We ran self-consistent HSE06 on r2SCAN+rVV10 geometries on a metal-ferroelectric-metal stack of (001)-oriented Pca2_1 ZrO₂ and Si-terminated NiSi₂(001) at zero bias (8 cation planes thick, fluorite-type NiSi2 strained to fit the film, abrupt single-domain model, polarization counted from cubic fluorite) (remark: not checked against measurements; the electrode is strained by up to 5.8%; an electrode reconstructed; a hybrid is unreliable in the metal) and found that its out-of-plane electric field E_film (negative if opposed to the polarization P) is -1.6 MV/cm.
When an undercoordinated Si site (one dangling bond, back bonds to Ge, O and Si) with additional sulfur near the interface of HfO₂/SiO₂ on (001)-oriented Si₀.₇₅Ge₀.₂₅ pseudomorphically strained to Si (0.6 Å into the Si0.75Ge0.25 from interface 1, the upper (001) face of Si0.75Ge0.25 against SiO2) is calculated with TASK (remark: one site in one model; a metastable level in HSE06; a lower structure may be missing; the same calculation in HSE06 missed its lab check), the 0/-1 trap level above the Si₀.₇₅Ge₀.₂₅ valence band edge is 0.04 eV.
We ran r2SCAN+rVV10 on the etch step (*CH2)2(*O)SiF + HF(g) + HF(g) → (*CH2)(*O)SiF2 + *CH3 + HF(g) (HF breaking the Si-C back bond, with a second HF as the proton's relay; CH2 in place of two of the site's O neighbours) on hydroxylated α-cristobalite SiO₂(101) surface with a single-silanol density of 4.9 OH/nm² (1.63 nm² cell) and found that its bond length of the newly formed Si–F bond in the product state is 1.58 Å and its bond length of the newly formed C–H bond in the product state is 1.09 Å.
We ran harmonic transition-state theory on rev-vdW-DF2 on the reaction Mo((CH3)3CN)(N(CH3)2)2* → Mo(N(CH3)2)2* + (CH3)3CN* on Mo(321) (remark: this method missed its lab check on barriers) and found that its log10 kf(200 °C) in s⁻¹ is 8.7, its log10 kf(300 °C) in s⁻¹ is 9.4, its log10 kf(400 °C) in s⁻¹ is 9.9 and its log10 of the backward rate constant in site⁻¹ s⁻¹ at 300 °C and unit coverages is 1.3.
We ran scalar-relativistic r2SCAN on a pair of neutral C and Hf atoms in vacuum (lowest electronic state found, head-on collision, by centre-of-mass energy) (remark: not checked against measurements) and found that its closest-approach distance at 300 eV is 0.635 Å, its closest-approach distance at 1000 eV is 0.435 Å and its closest-approach distance at 3000 eV is 0.2888 Å.
When the aqueous equilibrium [In(H2O)6]³⁺ + Br⁻ ⇌ [InBr(H2O)5]²⁺ + H2O is calculated with LC-ωPBE-D3(BJ)/SMD//B3LYP-D4 with no outer waters (remark: the same calculation in ωB97M-V/SMD missed its lab check; the method's mean absolute error on like measurements is 8.8 log units), the log10 K_assoc at T = 25 °C is 11.8.
When the aqueous reaction HF + SiH(SiH3)2(SiH2OH) → SiH2F(OH) + SiH2(SiH3)2 (undissociated molecules at 1 mol/L in pure water, no explicit solvent) is calculated with ωB97M-V/SMD//B3LYP-D4 (remark: checked against only a few measurements; the continuum hydrates HF too weakly), the reaction free energy at 25 °C is -143.5 kJ/mol and the electronic reaction energy is -134.8 kJ/mol.
When a Pb_{Mg} center in Mg1 O1 [Fm3̄m] (in its lowest form at each charge) is calculated with r2SCAN (remark: not checked against measurements), the (2+/+) level relative to the valence band maximum is 2.11 eV, the pressure derivative of the (+2/+1) level position above the valence-band maximum is 15 meV/GPa and the pressure coefficient of the depth of the (+2/+1) charge transition level below the conduction band edge is 46 meV/GPa.
When the fcc Cu(001) / fcc Rh(001) junction (listed from the bottom up, coherent, strained by up to 3.1%, close-packed rows parallel) is calculated with PBEsol + Landauer transport (remark: the same calculation in r2SCAN missed its lab check; an idealized interface), the resistance-area product is 0.535 fΩ m², the average reflection probability R for electrons incident from the lower Cu side is 23.5 %, the ⟨R⟩ for electrons impinging from the top Rh lead is 66.0 % and the Landauer–Büttiker conductance per unit area is 0.8360 ×10¹⁵ S/m².
When the reaction Ru(acac)* → Ru(CH3C(O)CHC(CH2)O)* + H* on Ru(0001) (acac: acetylacetonate) is calculated with rev-vdW-DF2, the stretched C-H bond length in the TS geometry (bond breaking) is 1.39 Å, the magnitude of the TS imaginary frequency with the slab atoms held fixed is 683 cm-1, the Bader charge on the adsorbate in the transition state (net) is -0.40 e and the ZPVE correction to the forward barrier height is -0.17 eV.
When the gas-phase ion-pair formation e⁻ + GaMe2(OtBu) → GaMe2⁺ + OtBu⁻ + e⁻ is calculated with ωB97M-V//ωB97X-D3(BJ) (remark: not checked against measurements), the thermochemical threshold at 0 K is 8.22 eV.
We ran one-shot HSE06 on r2SCAN+rVV10 orbitals and geometries on a free-standing HfO₂ slab (parent phase: polar orthorhombic Pca21, orientation: (010), cation layers: 4) (polar axis c, with 2 × (O replaced by 2 F) on each face per 26 Å² cell) (remark: not checked against measurements; it may have no barrier to the lower form; only metastable; the k-mesh can miss a band edge) and found that its E_vac − E_VBM at the surface with the higher E_vac is 10.70 eV, its ionization energy of the surface with the lower vacuum level is 8.39 eV, its electron affinity of the surface with the higher vacuum level is 4.70 eV, its lower-vacuum-level-side electron affinity is 2.39 eV and its computed VBM–CBM gap (counting any surface states) is 6.0 eV.